Task: estimate the r²SCAN ΔSCF result for an O atom (neighbours Ga at 1.87 Å (which has 5 O), Zn at 1.91 Å (4 O), In at 2.10 Å (5 O); 2.56 Å from the defect) at interstitial H (charge -1; as H on metal; nearest metals Zn at 1.6 Å, In at 2.0 Å, Zn at 2.5 Å, Zn at 2.5 Å and Ga at 3.0 Å) in amorphous InGaZnO4 (remark: not checked against measurements; a learned potential made the glass; usually not the lowest form at this charge; without the cell's charged background, about 0.2 eV higher per unit of positive charge).
Answer: core-level O 1s binding-energy shift (relative to its element's mean in the defect-free film) -0.44 eV

Q: What does HSE06 ΔSCF on r²SCAN geometries give for an O atom (of a hydroxyl; neighbours Zn at 2.00 Å (which has 4 O), Zn at 2.06 Å (4 O), In at 2.26 Å (5 O); H at 1.000 Å; 1.0 Å from the defect) at interstitial H (charge +1; as a hydroxyl; nearest metals Zn at 2.5 Å, In at 2.5 Å, Ga at 2.5 Å, Zn at 2.6 Å and In at 2.7 Å) in amorphous multicomponent oxide with In, Ga and Zn cations in a mole ratio of 1:3:2 (remark: a learned potential made the glass; without the cell's charged background, about 0.2 eV higher per unit of positive charge)?
A: The core-level O 1s binding-energy shift (relative to its element's mean in the defect-free film) is 1.14 eV.

Q: What does LAK ΔSCF on r²SCAN geometries give for an O atom (neighbours In at 2.03 Å (which has 4 O), In at 2.09 Å (5 O), In at 2.17 Å (5 O); 3.52 Å from the defect) at interstitial H (charge -1; as H on metal; nearest metals In at 1.8 Å, In at 2.0 Å, In at 3.1 Å, In at 3.4 Å and In at 3.4 Å) in glassy In2O3 (remark: not checked against measurements; a learned potential made the glass; usually not the lowest form at this charge; includes a lasting rearrangement of the glass; without the cell's charged background, about 0.2 eV higher per unit of positive charge)?
A: The core-level O 1s binding-energy shift (relative to its element's mean in the defect-free film) is -0.22 eV.

Task: estimate the HSE06 ΔSCF on r²SCAN+rVV10 geometries result for an O atom (in C7H6O; bonded to C, and to Si of the surface) of reacted benzaldehyde (turned into C8H9O (with CH3 from the slab, on Si)) on amorphous SiO2 with 4.1 Si-CH3 per nm² (coverage 0.69 per nm²) (remark: not checked against measurements; one small patch, and a learned potential made the glass; other products may be lower).
Answer: core-level O 1s binding-energy shift (relative to O bonded to C in gaseous benzaldehyde) -0.61 eV

Task: estimate the HSE06 ΔSCF on r²SCAN geometries result for an O atom (neighbours Zn at 1.98 Å (which has 5 O), Zn at 2.06 Å (4 O), In at 2.13 Å (5 O), In at 2.17 Å (6 O)) in amorphous multicomponent oxide with In, Ga and Zn cations in a mole ratio of 5:1:3 (undefected host, quenched structure no. 1) (remark: not checked against measurements; a learned potential made the glass).
Answer: core-level O 1s binding-energy shift (relative to its element's mean in the defect-free film) 0.43 eV

Q: What does HSE06 ΔSCF on r²SCAN geometries give for hydrogen at an interstitial site (H(i)) in zircon-type HfO4Si (charge +1, atom: O with 1 H at 1.00 Å, 1 Si at 1.71 Å and 2 Hf at 2.29 to 2.48 Å, 1.0 Å from the defect) (remark: such values missed their lab check)?
A: The core-level O 1s binding-energy shift (relative to the perfect crystal) is 2.83 eV.

Task: estimate the PBEsol ΔSCF on HSE06 geometries result for an O atom (bonded to 2 Si at 1.63 to 1.64 Å with an angle of 131°; 3.5 Å from the defect's centre; 1.7 Å into the Si from the interface) at a Si dangling bond (backed by three Si, a model of the Pb1 centre) (charge -1; 0.7 Å into the Si from the interface) in a stack of SiO2 on Si(001) (model 3) (remark: atoms' shifts narrowly missed their lab check; one small model of the interface).
Answer: core-level O 1s binding-energy shift (relative to the same atom without the defect) -0.60 eV, initial-state part of the O 1s shift (relative to the same atom without the defect) -0.49 eV and final-state (screening) part of the O 1s shift (relative to the same atom without the defect) -0.11 eV

Q: What does r²SCAN ΔSCF give for an O atom (neighbours Zn at 1.93 Å (which has 5 O), In at 2.10 Å (6 O), In at 2.16 Å (5 O), In at 2.21 Å (5 O)) in amorphous multicomponent oxide with In, Ga and Zn cations in a mole ratio of 3:1:2 (undefected host, quenched structure no. 3) (remark: not checked against measurements; a learned potential made the glass)?
A: The core-level O 1s binding-energy shift (relative to its element's mean in the defect-free film) is -0.31 eV.